Calculated properties

According to a collision-limit estimate on ωB97M-V//PBE0-D3(BJ), the gas-phase reaction Zr(CF3)(OMe)3 → Zr(CF3)(OMe)2 + OMe (remark: not checked against measurements; a species has a lower, rearranged form) has a log10 k_∞ (s⁻¹), upper bound, 200 °C of -32.7, a log10 k_∞ (s⁻¹), upper bound, 300 °C of -23.6 and a log10 k_∞ (s⁻¹), upper bound, 400 °C of -17.1.
At the r2SCAN with semicore states level, the 24 Zn atoms in non-crystalline In–Ga–Zn oxide with [In]:[Ga]:[Zn] = 3:1:2 (defect-free, melt-quenched sample 1) (remark: such values missed their lab check; a learned potential made the glass) shows a mean absolute ⁶⁷Zn quadrupolar coupling constant C_Q over all sites of 19.6 MHz, a mean zinc-67 quadrupolar coupling magnitude C_Q for the 21 atoms with 4 oxygen nearest neighbours of 19.7 MHz and a mean zinc-67 quadrupolar coupling magnitude C_Q for the 3 atoms with 5 oxygen nearest neighbours of 19.2 MHz.
At the DFT-r2SCAN level, the Σ21 (4-21)[11-2] symmetric tilt grain boundary in bcc Ta (remark: not checked against measurements) shows a W_sep (to plain, relaxed crystal faces) of 4.24 J m⁻² and a bulk cleavage energy on the grain boundary planes of 5.72 J m⁻².
At the rev-vdW-DF2 level, CH₂CCO adsorbed on the Rh(111) surface shows a zero-point energy change on adsorption (ΔZPE) of 0.02 eV, a net Bader charge of the adsorbate of -0.34 e, a work-function difference between the surface with and without the adsorbate, one adsorbate per 1.01 nm² of 0.13 eV and a wavenumber of the stiffest harmonic adsorbate mode of 3014 1/cm.